First-principles data

Formula & System & Method & Remark & Result \\
\hline
cyclo[C(CHCH3)CHCHCHCH]* + * → cyclo[C(CHCH2)CHCHCHCH]* + H* over Ru(0001) & - & r²SCAN+rVV10//rev-vdW-DF2 & the same calculation in rev-vdW-DF2 missed its lab check & intrinsic activation energy of the surface step, from the adsorbed reactant 0.54 eV; energy of the activated complex relative to the reactant in the gas phase -3.67 eV \\
C2H5(a) → C2H4(a) + H(a) on the Ir(111) facet & - & optB88-vdW//rev-vdW-DF2 & the same calculation in rev-vdW-DF2 missed its lab check & intrinsic activation energy of the surface step, from the adsorbed reactant 0.52 eV \\
Al–acac bond cleavage (Al(acac)* → Al* + acac*) on the Mo(110) facet & acac: acetylacetonate & r²SCAN+rVV10//rev-vdW-DF2 & the same calculation in rev-vdW-DF2 missed its lab check; DFT didn't follow the whole path & intrinsic activation energy of the surface step, from the adsorbed reactant 0.88 eV \\
reaction Rh(EtCp)(cod)* → Rh(cyclo[CH2CH2CHCHCH2CHCHCH])(EtCp)* + H* on Rh(211) & cod: 1,5-cyclooctadiene & rev-vdW-DF2 & this method missed its lab check; the barrier may be far too high, as the path may not begin at the reactant's lowest pose & intrinsic activation energy of the surface step, from the adsorbed reactant 0.70 eV; energy of the activated complex relative to the reactant in the gas phase -2.55 eV \\
CHCHCHCCH* → CHCHCCH* + CH* on the Si-terminated (10-11) surface of hexagonal MoSi2 & - & r²SCAN+rVV10//rev-vdW-DF2 & the same calculation in rev-vdW-DF2 missed its lab check & intrinsic activation energy of the surface step, from the adsorbed reactant 1.41 eV \\
surface reaction CH2C_ads → CH2_ads + C_ads at the N/Ti-terminated (100) surface of TiN & - & rev-vdW-DF2 & this method missed its lab check; the surface itself rearranges; only an estimate, as no saddle converged; the top lies below the separated reactants or products & intrinsic activation energy of the surface step, from the adsorbed reactant 1.62 eV \\
reaction Al(N(CH3)2)2(Cp)* → Al(N(CH3)2)2* + (Cp)* on Al-terminated RuAl(100) & - & optB88-vdW//rev-vdW-DF2 & the same calculation in rev-vdW-DF2 missed its lab check & intrinsic activation energy of the surface step, from the adsorbed reactant 0.45 eV; energy of the activated complex relative to the reactant in the gas phase -2.77 eV \\
BCl3(a) → BCl2(a) + Cl(a) on the Cu(111) facet & - & r²SCAN+rVV10//rev-vdW-DF2 & the same calculation in rev-vdW-DF2 missed its lab check & intrinsic activation energy of the surface step, from the adsorbed reactant 0.18 eV; energy of the activated complex relative to the reactant in the gas phase -0.63 eV \\